Computed values

Task: estimate the r²SCAN result for Rh8Pt3 in C2/m.
Answer: density of states at the Fermi energy including spin-orbit interaction 1.36 per eV per atom and cohesive energy with SOC 5.26 eV atom⁻¹

Task: estimate the r²SCAN+rVV10 result for orthorhombic Sc<sub>13</sub>Os<sub>3</sub>Br<sub>16</sub> in Pnnm, orthorhombic.
Answer: density of states at the Fermi energy including spin-orbit interaction 0.32 per eV per atom

Q: What does r²SCAN+rVV10 give for orthorhombic Sn<sub>2</sub>Se<sub>2</sub>S in Cmc2<sub>1</sub>, orthorhombic?
A: The density of states at the Fermi energy including spin-orbit interaction is 0.46 per eV per atom.

Task: estimate the r²SCAN result for cubic Pd<sub>4</sub>In<sub>3</sub>Sn in Im-3m, cubic.
Answer: density of states at the Fermi energy including spin-orbit interaction 0.28 per eV per atom

Q: What does r²SCAN+rVV10 give for orthorhombic Ba<sub>2</sub>MnPuSe<sub>5</sub> in Cmc2<sub>1</sub>, orthorhombic?
A: The density of states at the Fermi energy including spin-orbit interaction is 0.21 per eV per atom.

Task: estimate the r²SCAN result for tetragonal Ca<sub>5</sub>Au<sub>2</sub>Cd in I4/mcm, tetragonal.
Answer: density of states at the Fermi energy including spin-orbit interaction 0.69 per eV per atom

Q: What does r²SCAN+rVV10 give for orthorhombic KEuHgSe<sub>3</sub> in Cmcm, orthorhombic?
A: The density of states at the Fermi energy including spin-orbit interaction is 0.52 per eV per atom.

Task: estimate the r²SCAN result for cubic TiRh<sub>6</sub>Ir in Fm-3m, cubic.
Answer: density of states at the Fermi energy including spin-orbit interaction 0.75 per eV per atom and cohesive energy with SOC 5.70 eV atom⁻¹

Task: estimate the r²SCAN result for Sr2Au3AlSn4 in P-4m2.
Answer: density of states at the Fermi energy including spin-orbit interaction 0.24 per eV per atom

Q: What does r²SCAN give for orthorhombic Sc<sub>6</sub>IrGa<sub>5</sub> in Cmmm, orthorhombic?
A: The density of states at the Fermi energy including spin-orbit interaction is 0.29 per eV per atom.

Task: estimate the r²SCAN result for cubic NaLiBaSn in F-43m, cubic.
Answer: density of states at the Fermi energy including spin-orbit interaction 0.08 per eV per atom

Task: estimate the r²SCAN result for tetragonal Ba<sub>2</sub>MnPt<sub>4</sub>Ga<sub>3</sub> in P-4m2, tetragonal.
Answer: density of states at the Fermi energy including spin-orbit interaction 0.48 per eV per atom

Task: estimate the r²SCAN result for Sn2Au4MgLa in #166.
Answer: density of states at the Fermi energy including spin-orbit interaction 0.33 per eV per atom

Task: estimate the r²SCAN result for Fe6IrGe in P4/mmm.
Answer: density of states at the Fermi energy including spin-orbit interaction 0.63 per eV per atom

Task: estimate the r²SCAN result for rhombohedral Ca<sub>3</sub>PdAu<sub>8</sub> in R3m, rhombohedral.
Answer: density of states at the Fermi energy including spin-orbit interaction 0.39 per eV per atom

Q: What does r²SCAN give for orthorhombic Mg<sub>3</sub>AlSn<sub>2</sub> in Cmmm, orthorhombic?
A: The density of states at the Fermi energy including spin-orbit interaction is 0.36 per eV per atom.

Task: estimate the r²SCAN result for orthorhombic Gd<sub>6</sub>Ni<sub>2</sub>Sn in Immm, orthorhombic.
Answer: density of states at the Fermi energy including spin-orbit interaction 0.60 per eV per atom

Q: What does r²SCAN give for orthorhombic SrAu<sub>10</sub>Sn in Pmmm, orthorhombic?
A: The density of states at the Fermi energy including spin-orbit interaction is 0.40 per eV per atom.

Task: estimate the r²SCAN+rVV10 result for orthorhombic La<sub>5</sub>SbSe<sub>4</sub> in Immm, orthorhombic.
Answer: density of states at the Fermi energy including spin-orbit interaction 0.56 per eV per atom

Q: What does r²SCAN give for cubic Y<sub>12</sub>Co<sub>6</sub>Sb in Im-3, cubic?
A: The density of states at the Fermi energy including spin-orbit interaction is 0.53 per eV per atom.

Task: estimate the r²SCAN result for PdPt10In6 in C2/m.
Answer: density of states at the Fermi energy including spin-orbit interaction 0.32 per eV per atom

Task: estimate the r²SCAN result for cubic Ta<sub>3</sub>Fe in Pm-3n, cubic.
Answer: density of states at the Fermi energy including spin-orbit interaction 0.68 per eV per atom and cohesive energy with SOC 6.77 eV atom⁻¹

Task: estimate the r²SCAN result for tetragonal SrAg<sub>3</sub>Au in I4mm, tetragonal.
Answer: density of states at the Fermi energy including spin-orbit interaction 0.40 per eV per atom

Task: estimate the r²SCAN result for TaNbAs4 in Cm.
Answer: density of states at the Fermi energy including spin-orbit interaction 0.07 per eV per atom